{"compound": "hexagonal NbMo3S8", "space_group": "P-6m2", "system": "V_Mo× center (site 1 of 2), 36-atom cell", "method": "PBE+D3(BJ)", "mean outward shift of the defect site's first shell of neighbours [Å]": 0.059, "largest shift of a host atom [Å]": 0.109}
{"compound": "orthorhombic Sn2Si5Ge7", "space_group": "Imm2", "system": "V_Ge× center (site 2 of 4), 28-atom cell", "method": "r2SCAN", "mean outward shift of the defect site's first shell of neighbours [Å]": -0.456, "largest shift of a host atom [Å]": 1.825}
{"compound": "Zr2GeSiO8", "space_group": "Cmm2", "system": "neutral O vacancy (site 4 of 4), 24-atom cell", "method": "PBE", "mean outward shift of the defect site's first shell of neighbours [Å]": -0.081, "largest shift of a host atom [Å]": 0.732}
{"compound": "LiSr2Ge3", "space_group": "Pnnm", "system": "neutral Li-on-Ge antisite (4-fold site), 48-atom cell", "method": "PBEsol", "mean outward shift of the defect site's first shell of neighbours [Å]": 0.084, "largest shift of a host atom [Å]": 0.192}
{"compound": "Cu3Au-type HfRh3", "system": "V_Rh× center, 32-atom cell", "method": "PBE", "mean outward shift of the defect site's first shell of neighbours [Å]": -0.013, "largest shift of a host atom [Å]": 0.045}
{"compound": "tetragonal ordered Ge0.5Si2.5N4", "space_group": "I-4", "system": "V_N× center (next to 3 Si), 28-atom cell", "method": "r2SCAN", "mean outward shift of the defect site's first shell of neighbours [Å]": -0.041, "largest shift of a host atom [Å]": 0.165}
{"compound": "monoclinic ordered AlP0.75As0.25", "space_group": "Pm", "system": "Al_P× center (site 1 of 3), 32-atom cell", "method": "r2SCAN", "mean outward shift of the defect site's first shell of neighbours [Å]": 0.171, "largest shift of a host atom [Å]": 0.221}
{"compound": "tetragonal Ti4H5", "space_group": "P-42m", "system": "V_H× center (site 2 of 3), 36-atom cell", "method": "PBE", "mean outward shift of the defect site's first shell of neighbours [Å]": -0.084, "largest shift of a host atom [Å]": 0.091}
{"compound": "monoclinic ordered MoS1.75Se0.25", "space_group": "Pm", "system": "V_Mo× center (site 2 of 4), 24-atom cell", "method": "PBE+D3(BJ)", "mean outward shift of the defect site's first shell of neighbours [Å]": -0.026, "largest shift of a host atom [Å]": 0.496}
{"compound": "rutile CrO2", "space_group": "P4_2/mnm", "system": "V_Cr× center, 24-atom cell", "method": "r2SCAN", "mean outward shift of the defect site's first shell of neighbours [Å]": 0.158, "largest shift of a host atom [Å]": 0.217}
{"compound": "chalcopyrite AgInTe2", "system": "Te_In× center, 32-atom cell", "method": "r2SCAN", "mean outward shift of the defect site's first shell of neighbours [Å]": 0.201, "largest shift of a host atom [Å]": 0.236}
{"compound": "tetragonal Sc2O2Se", "space_group": "I4/mmm", "system": "V_Se× center, 45-atom cell", "method": "PBE", "mean outward shift of the defect site's first shell of neighbours [Å]": -0.094, "largest shift of a host atom [Å]": 0.537}
{"compound": "rhombohedral TiAlC2", "space_group": "R-3m", "system": "Al_Ti× center, 28-atom cell", "method": "PBE", "mean outward shift of the defect site's first shell of neighbours [Å]": 0.005, "largest shift of a host atom [Å]": 0.023}
{"compound": "Mo4S4SeTe3", "space_group": "P3m1", "system": "neutral Te vacancy (site 1 of 3), 36-atom cell", "method": "PBE+D3(BJ)", "mean outward shift of the defect site's first shell of neighbours [Å]": -0.023, "largest shift of a host atom [Å]": 0.037}
{"compound": "monoclinic ordered GeS0.25Te0.75", "space_group": "Cm", "system": "Ge_S× center, 32-atom cell", "method": "r2SCAN", "mean outward shift of the defect site's first shell of neighbours [Å]": -0.086, "largest shift of a host atom [Å]": 0.250}
{"compound": "rhombohedral ordered Zr0.5Ti0.5N", "space_group": "R-3m", "system": "Zr_Ti× center, 32-atom cell", "method": "PBE", "mean outward shift of the defect site's first shell of neighbours [Å]": 0.057, "largest shift of a host atom [Å]": 0.064}
{"compound": "tetragonal CuO", "space_group": "P4_2/mmc", "system": "V_O× center, 32-atom cell", "method": "PBE", "mean outward shift of the defect site's first shell of neighbours [Å]": -0.150, "largest shift of a host atom [Å]": 0.153}
{"compound": "monoclinic Cs2Te3", "space_group": "Cc", "system": "V_Te× center (5-fold site), 30-atom cell", "method": "PBE", "mean outward shift of the defect site's first shell of neighbours [Å]": 0.326, "largest shift of a host atom [Å]": 0.940}
{"compound": "tetragonal ordered Si0.125Ge0.875", "space_group": "P-42m", "system": "Ge_Si× center, under -1.5% of biaxial strain in the (001) plane, 32-atom cell", "method": "PBE", "mean outward shift of the defect site's first shell of neighbours [Å]": 0.045, "largest shift of a host atom [Å]": 0.045}
{"compound": "hexagonal LiCo2", "space_group": "P6_3/mmc", "system": "V_Co× center (site 1 of 2), 36-atom cell", "method": "PBEsol", "mean outward shift of the defect site's first shell of neighbours [Å]": -0.052, "largest shift of a host atom [Å]": 0.053}
{"compound": "GeSi2", "space_group": "Pm", "system": "neutral Si vacancy (site 6 of 8), 24-atom cell", "method": "PBE", "mean outward shift of the defect site's first shell of neighbours [Å]": 0.340, "largest shift of a host atom [Å]": 0.729}
{"compound": "3R-MoSe2", "space_group": "R3m", "system": "neutral Mo vacancy, 36-atom cell", "method": "rVV10", "mean outward shift of the defect site's first shell of neighbours [Å]": -0.023, "largest shift of a host atom [Å]": 0.043}
{"compound": "monoclinic TiGeSi", "space_group": "C2/c", "system": "Ge_Ti× center, 36-atom cell", "method": "PBE", "mean outward shift of the defect site's first shell of neighbours [Å]": 0.088, "largest shift of a host atom [Å]": 0.132}
{"compound": "orthorhombic Ga2AlPAs2", "space_group": "Imm2", "system": "Al_Ga× center, 30-atom cell", "method": "PBEsol", "mean outward shift of the defect site's first shell of neighbours [Å]": 0.004, "largest shift of a host atom [Å]": 0.006}